Q: What does DFT (r²SCAN) give for NaYMnWO₆ [P2₁] (start: r²SCAN)?
A: The Eg (r2SCAN starting point of G0W0) is 2.00 eV.

Task: estimate the r²SCAN+rVV10 result for InSbS₂ [R-3m].
Answer: bulk modulus B 67 GPa

Q: What does DFT (r2SCAN) give for Y₃O₄Br [Cmcm]?
A: The ρ is 4.93 g/cc, the energy above the convex hull of competing phases is 0 meV/atom and the E_coh is 6.76 eV atom⁻¹.

Q: What does phonons alone in PBEsol, with the spins held in order, at 300 K give for NbMnB₃ [Cmcm]?
A: The electron MFP for e-ph scattering ℓe-ph(300 K) is 10.5 nm and the phonon-limited electrical resistivity at 300 K is 21.57 micro-ohm cm.

Task: estimate the r²SCAN+U result for Cr₂P₄O₁₃ [P2₁/c].
Answer: ρ 3.19 g/cc and energy above the convex hull of competing phases -2 meV/atom

Task: estimate the DFT (r2SCAN) result for Ba₉Nb₂O(CN₂)N₈ [P-1].
Answer: E_f -1.2 eV atom⁻¹

Q: What does DFT (r2SCAN) give for the (10-10) surface plane of Ca₂Pt₆As₃ [P-62m]?
A: The γ_surf is 0.9 J/m2.

Q: What does DFT (r2SCAN) give for ScPdGa [Pnma]?
A: The shear modulus G is 36 GPa and the Young's modulus is 97 GPa.

Q: What does hybrid DFT (HSE06) give for ordered Ba₀.₂₅Sr₀.₇₅ZrSe₃ [Pm]?
A: The computed electronic band gap is 0.9 eV.

Q: What does DFT (r2SCAN) give for the (10-10) surface plane of NbVInC [P-3m1]?
A: The work function is 4.1 eV.

Task: estimate the Boltzmann equation in r²SCAN result for MgSb2O6 [P42/mnm].
Answer: r2SCAN BTE coherent share of κ_lat at 300 K 1.02 %, ratio of the largest to the smallest principal lattice thermal conductivity at 300 K calculated with r2SCAN 1.2, lattice thermal conductivity along the least conductive direction at 300 K (r2SCAN) 27.6 W/(m·K), mean fractional phonon linewidth ⟨Γ/ω⟩ at T = 300 K from r²SCAN 0.7 % and lattice thermal conductivity (κxx + κyy + κzz)/3 at 300 K (r2SCAN, BTE) 29.43 W/(m·K)

Task: estimate the r²SCAN+U result for Mg₅ZnO₆ [C2/m].
Answer: shear modulus G 122 GPa and Young's modulus 295 GPa